evGW0@PBEsol run on ordered Ga₀.₂₅Al₀.₇₅As (space group P4̄m2) finished: calculated band-gap energy = 1.91 eV [measured: Ga0.25Al0.75As (alloy, F-43m): band gap 2.0 eV (300 K, indirect, Schottky barrier photoresponse)]
r2SCAN+rVV10 run on CaTlSeBr (space group R3m) finished: calculated band-gap energy = 2.58 eV
vdW-DF3-opt1 run on Ge₂Sc₂S₂Te₃ (space group R3m) finished: calculated band-gap energy = 0.40 eV
PBEsol+D3(BJ) run on ordered In₀.₅Ga₀.₂₅Al₀.₂₅As₀.₇₅P₀.₂₅ (space group Cm), +2% biaxial strain in the (001) plane, other dimensions held finished: calculated band-gap energy = 0.31 eV